Q: What does PBE give for TaNbC (space group P2/m, monoclinic) (-0.5% biaxial strain in the (001) plane)?
A: The DOS near EF (about ±0.2 eV) is 0.319 states/eV per atom.

Task: estimate the PBE result for Pb2ZrHfO6 (space group P4mm, tetragonal) (on the lattice of Pb2ZrTiO6).
Answer: hole effective mass (harmonic mean over directions) 0.531 m_0